DFT results

| compound | symmetry | theory | volume per atom [Å3/atom] |
|---|---|---|---|
| ZrAsS | #129 | HSE06+D3 | 17 |